## TiGeSi [F222, No. 22], [100] axis strained uniaxially by -3%
GGA-PBEsol results
unit-cell edge length a: 4.735 Å
lattice constant b: 8.378 Å
c-axis lattice parameter: 8.703 Å
density: 5.717 g/cc
mean nearest-neighbor separation: 2.569 Å
shortest Si–neighbor distance in the first coordination shell: 2.565 Å

## CoNi2RhAl4 [P4/mmm, No. 123]
DFT-LDA results
electronic DOS in a window of about ±0.4 eV centered on the Fermi energy: 0.550 states/eV per atom
spin polarisation of the electronic states near the Fermi level: -0.99 %
largest local spin magnetic moment μ_spin: 0.232 μ_B

## Ga3Nb3N8 [Pm, No. 6], ε_biax = +2% in the (100) plane
HSE06@PBE results
calculated band-gap energy: 2.93 eV

## Pt [Im-3m]
GFN1-xTB (tight binding) results
structural energy difference ΔE relative to the fcc phase: 12.15 meV atom⁻¹